First-principles data

Q: What does r²SCAN+rVV10 give for W(CO)6/Ge(100)-(2×1)-Cl (one Cl bonded to each dimer atom) (0.78 intact molecules per nm²)?
A: The shortest nonbonded distance from adsorbate W to surface Cl is 4.09 Å and the largest change in W-C bond length on adsorption is -0.012 Å.